Computed values

- monoclinic HfO2 [P21/c], Sc on Hf's site next to Si on Hf's site: HSE06 hybrid DFT pairing energy (isolated defects minus complex) for Fermi level in the middle of the gap 0.26 eV, pairing energy (isolated defects minus complex) for neutral pair from neutral constituents 0.77 eV